## monoclinic As2Se3 (P21/c), -1% uniaxial strain along [001]
HSE06+D3(BJ) results
computed direct gap Eg,dir: 2.007 eV
strain energy Es: 0.814 meV per atom
uniaxial tensile stress (negative in compression): -1.058 GPa
experiment: unstrained As2Se3 (phase not stated): smallest direct gap 2.0 eV (single crystal, 300 K, optical absorption)

## titanium tin sulfide TiSnS₄ (#164)
TASK results
computed band-gap energy: 0.95 eV

## YSc3O8 (Cm), +0.8% biaxial strain in the (010) plane
OFR2 results
computed direct gap Eg,dir: 3.632 eV

## ScSbNi₂O₆ (#146), -1.5% biaxial strain in the (11-20) plane, other dimensions held
GGA-PBEsol results
remark: not the ground state
net magnetic moment μ: 0.40 Bohr magnetons per atom